{"formula": "interstitial O in amorphous In-Zn oxide (In:Zn = 5:1)", "case": "at a site where it rests at charge 0 as a peroxide ion, with O bonded to In at 2.11 Å, In at 2.17 Å, and O bonded to In at 2.12 Å, In at 2.16 Å, Fermi level at the conduction band minimum, against ½O2", "xc": "r2SCAN", "remark": "a learned potential made the glass; not checked against measurements, and a related check on crystals missed; a single hole may be bound too weakly; one site in one model; includes a lasting rearrangement of the glass; a lower form of another sort isn't counted", "formation energy (charge -1) [eV]": 0.88}
{"formula": "gaseous AlFI2", "xc": "RPBE//r2SCAN+rVV10", "remark": "only r2SCAN+rVV10 has a lab check's verdict", "dimerisation energy (per dimer, negative if bound) [eV]": -1.23}
{"formula": "SiC", "sg": "No. 186", "case": "substitutional Ga on the Si site at the C core of the basal 90° Shockley partial dislocation, 4H polytype, Burgers vector 1/3⟨1-100⟩, line along ⟨11-20⟩, glide plane (0001), core structure: glide set, with the double-period reconstruction, one defect per 12.3 Å of line", "xc": "r2SCAN", "remark": "this method missed its lab check in Si", "binding energy to the dislocation (positive if they attract, Fermi level 0.48 eV above the valence band) [eV]": 0.50, "binding energy to the dislocation (positive if they attract, Fermi level 2.4 eV above the valence band) [eV]": 0.50}
{"formula": "near-interface Si dangling bond with three C back-bonds at SiO2/4H-SiC(11-20)", "case": "0.8 Å into the 4H-SiC from interface 2, total charge +1, reaction: Si-H + H in a bond of the channel → bare Si + H2", "xc": "r2SCAN", "remark": "one path at one site in one model; an end point may not be fully relaxed; a higher saddle may be missing; more than one step, with one saddle converged; the same calculation in HSE06 missed its lab check", "reverse barrier [eV]": 1.18}
{"formula": "free-standing (100) slab of antipolar orthorhombic (Pbca) HfO2 with 6 cation layers", "case": "indexed on a 10.0 × 5.2 × 5.0 Å cell, with 1 NH3 taken up on each face per 26 Å² cell", "xc": "one-shot HSE06 on r2SCAN+rVV10 orbitals and geometries", "remark": "this method missed its lab check; sensitive to the arrangement of H; the k-mesh can miss a band edge", "ionisation energy (from the bulk band edge, mean of both faces) [eV]": 6.59}
{"formula": "Hf2Si2O5N2 with an amorphous structure", "case": "reaction Hf-N + NH3 → Hf-NH2 + H-N of one molecule with one Hf-N bond, mean over 3 typical bonds", "xc": "r2SCAN on r2SCAN+rVV10 geometries", "remark": "barely checked against measurements; a learned potential made the glass; probably about 0.2 eV too low, to judge by coupled cluster on molecules; the search is unsure in glasses with a metal; at some sites the attacked bond doesn't fully break; at some sites a higher saddle may lie on the way; at some sites it includes a lasting rearrangement of the glass", "transition-state energy (relative to the free gas and the empty glass) [eV]": 2.11}
{"formula": "gaseous SnF3(NMe3)", "case": "name: trifluoro(trimethylamine)tin", "xc": "ωB97M-V//ωB97X-D3(BJ)", "remark": "not checked against measurements", "adiabatic electron affinity (the anion is in loosely held pieces) [eV]": 3.21}
{"formula": "low-density amorphous structure of InGaZnO4 at 4.75 grams per cubic centimetre", "case": "In atom (bonded to 5 O; 3.58 Å from the defect) at an O vacancy holding two H (charge +2; as one H on metal and a hydroxyl; the missing O was bonded to 2 In and 1 Ga; nearest metals Ga at 1.7 Å, In at 2.0 Å, In at 2.3 Å, In at 3.6 Å and Zn at 4.6 Å)", "xc": "r2SCAN", "remark": "such values missed their lab check, which had only other elements; a learned potential made the glass", "quadrupole coupling C_Q of ¹¹⁵In [MHz]": 285, "field-gradient asymmetry η": 0.64}
{"formula": "one O atom on unsupported pristine single-layer graphene", "case": "where it lands", "xc": "r2SCAN+rVV10", "distance from the sheet's mid-plane [Å]": 1.45, "Bader charge of O [e]": -0.86, "magnetic moment in the PAW sphere of O [μB]": 0.00, "shortest distance from the guest O to the sheet's C [Å]": 1.46, "largest displacement of an atom of the sheet [Å]": 0.47, "net spin moment [μB]": 0.00}
{"formula": "gas-phase dissociation TeMe(NHMe) → TeMe + NHMe", "xc": "PBE0-D3(BJ)//ωB97X-D3(BJ)", "remark": "not checked against measurements", "bond dissociation energy at 0 K [eV]": 1.87}
{"formula": "Mg/Zr co-doped rocksalt GaN with 25% Mg and 25% Zr on the cation sites", "case": "stress-free, one quasi-random Ga24Mg12Zr12N48 cell", "xc": "r2SCAN", "remark": "the same calculation in r2SCAN+rVV10 missed its lab check", "energy relative to the wurtzite phase [meV per formula unit]": 254.4}
{"formula": "hydroxylated ZrO2(-111) in the monoclinic phase, with 4.5 bridging OH/nm²", "case": "reaction [C4H11O3P]* + Ru(tmm)(CO)3 → [C4H11O3P]Ru(tmm)(CO)2* + CO (Ru(tmm)(CO)3 = tricarbonyl(trimethylenemethane)ruthenium) at a full inhibitor layer of butylphosphonic acid (bound by BuPO3H2 + OH* → PC4H10O3* + H2O; 4.5 per nm²), 1.33 nm² cell", "xc": "rev-vdW-DF2//r2SCAN+rVV10", "remark": "not checked against measurements; the reference layer relaxed to a lower form", "reaction energy (from the separated reactants to the adsorbed products) [eV]": 1.68}
{"formula": "the reaction CH3CO* → CH3C* + O* on Al-terminated RuAl(100)", "xc": "rev-vdW-DF2", "C-O distance in the transition state (breaking bond) [Å]": 2.32, "magnitude of the transition state's imaginary frequency (rigid slab) [cm-1]": 160, "net Bader charge on the adsorbate in the transition state [e]": -2.62, "zero-point correction to the forward barrier [eV]": -0.06}
{"formula": "hydroxylated α-Al2O3(0001) surface with 15.3 bridging OH groups per nm²", "case": "surface O atom (bonded to Al, and to Si of the adsorbate; 0.5 Å above the adsorbate-free surface's top heavy atom) beside intact adsorbed Si2Cl6, coverage 0.73 per nm²", "xc": "r2SCAN+rVV10", "remark": "partly dissociated, with a bond stretched by over 18%; a bond of the surface opens", "bond length O-Al [Å]": 1.88, "bond length O-Si (to the adsorbate) [Å]": 1.61}
{"formula": "C2H2/HfSi(210) (Si termination, lattice parameters b < c < a)", "xc": "optB88-vdW//rev-vdW-DF2", "remark": "the same calculation in rev-vdW-DF2 missed its lab check", "adsorption energy (negative if bound) [eV]": -2.29, "formation energy (against CH4(g) and H2(g)) [eV]": 2.14}
{"formula": "OH-terminated α-quartz SiO2(0001) (geminal silanols, 9.7 OH/nm²)", "case": "etch step (*O)SiCl3 + HCl(g) + H2O(g) → *OH + H2O(g) + SiCl4(g) (HCl breaking the last Si-O back bond, with H2O as the proton's relay; once the site has reacted with 1 HCl), 1.44 nm² cell", "xc": "HSE06-D3(BJ)//r2SCAN+rVV10 with a ωB97M-V cluster correction", "remark": "r2SCAN+rVV10 missed its lab check on barriers", "transition-state energy (relative to the separated reactants) [eV]": 0.44, "reverse barrier (from an intermediate) [eV]": 1.82, "overall barrier (largest rise from any state to a later one, desorption included) [eV]": 1.50}
{"formula": "Si(111), with one H on each top Si atom", "case": "O atom (in C5H3F6O2; bonded to C, and to Si of the surface; accepting an H bond from O) of reacted hexafluoroacetylacetone (enol) (turned into C5H3F6O2 (with H from the slab, on Si)), coverage 0.87 per nm²", "xc": "r2SCAN ΔSCF on r2SCAN+rVV10 geometries", "remark": "its lab check passed, but had no case like this; other products may be lower", "core-level O 1s binding energy (from the vacuum level of the adsorbate-free surface, calibrated to one measured line) [eV]": 536.98}
{"formula": "V_O near the a-HfO2/a-InGa3Zn2O8 interface", "case": "2.5 Å into the amorphous InGa3Zn2O8 from interface 1, at a site bonded to 2 Ga + 1 In", "xc": "HSE06", "remark": "one site in one model", "net spin moment (charge state +1) [μB]": 1, "shortest distance across the vacancy, Ga-In (charge state +1) [Å]": 3.25, "largest Hirshfeld spin of one atom, on In (charge state +1) [μB]": 0.44}
{"formula": "As3≡Ga• dangling bond near the HfO2/GaAs(110) interface", "case": "1.0 Å into the GaAs from interface 1, the upper (110) face of GaAs against HfO2, total charge 0, reaction: Ga• + H2 → Ga-H + H", "xc": "HSE06", "remark": "one path at one site in one model; the H2 is bound to the site; the released atom ends up bonded, not free; an end point may not be fully relaxed; the products have a lower arrangement; not checked against measurements", "reverse barrier [eV]": 0.44, "reaction energy (final less initial state) [eV]": 0.30}
{"formula": "SiH3Cl adsorbate on PtSi(011) with Si termination, indexed with axes b < a < c", "xc": "rev-vdW-DF2", "remark": "this method missed its lab check", "adsorption energy (negative if bound) [eV]": -0.32, "formation energy (against SiH4(g), HCl(g) and H2(g)) [eV]": -1.07}
{"formula": "a shorted capacitor of polar (Pca21) Hf0.5Zr0.5O2 (001) between Nb-ended NbN(111) electrodes", "case": "8 cation planes thick, ordered alloy, rock-salt NbN strained to fit the film, abrupt single-domain model, polarization counted from cubic fluorite", "xc": "r2SCAN+rVV10", "remark": "not checked against measurements; an electrode reconstructed", "out-of-plane electric field in the film (negative if it opposes the polarization) [MV/cm]": -3.7}
{"formula": "adsorbed Cu monomer on compressively strained Ir(111) (3%, biaxial)", "xc": "r2SCAN+rVV10", "distance to the nearest Ir atom (at the easiest hop's saddle) [Å]": 2.43, "height above the clean surface's outermost atom (at the easiest hop's saddle) [Å]": 2.02, "Bader charge (at the easiest hop's saddle) [e]": 0.32, "magnitude of its Hirshfeld spin moment (at the easiest hop's saddle) [μB]": 0.00}
{"formula": "GaN(0001), with H on three in four of the top Ga atoms", "case": "band of the bend of GaH bonded to three N (9 modes per cell), 1.0 nm² cell", "xc": "PBEsol", "remark": "not checked against measurements; the slab has an unscreened polarization field; rough, from few k-points", "infrared intensity (per cell, summed over both in-plane directions) [km/mol]": 3800}
{"formula": "FSG dielectric (SiOF) with [F] = 7 at.% (Si36F8O68)", "case": "reaction Si-O + H2 → Si-H + H-O of one molecule with one Si-O bond, at one 1.62 Å bond picked as typical, with the attacked Si bonded to 4 O, and the leaving O to 2 Si at an angle of 128° to the bond", "xc": "transition-state theory on r2SCAN+rVV10", "remark": "not checked against measurements; the glass is a bond-switching model; may be several orders of magnitude too high; a higher saddle may lie on the way; no tunnelling or back reaction", "log10 of the rate constant in s⁻¹ (once the molecule is beside the bond, 25 °C)": -38.9, "log10 of the rate per bond in s⁻¹ (in equilibrium with the gas at 1 bar, 25 °C)": -40.0}